r2SCAN gives Ru₃CoZr₄Si₄ (P1̄, #2) a mean interatomic distance between ruthenium and its 6 nearest neighbouring atoms of 2.542 Å. r2SCAN gives MgRuO4 (P2/c) a mean interatomic distance between ruthenium and its 6 nearest neighbouring atoms of 1.909 Å. r2SCAN predicts that RuTi₃Sc₂Li₂O₁₂ (P1, #1) has a mean interatomic distance between ruthenium and its 6 nearest neighbouring atoms of 1.989 Å. r2SCAN predicts that IrRuO4 (P21/c) has a mean interatomic distance between ruthenium and its 6 nearest neighbouring atoms of 1.985 Å and a mean interatomic distance between iridium and its 6 nearest neighbouring atoms of 2.004 Å.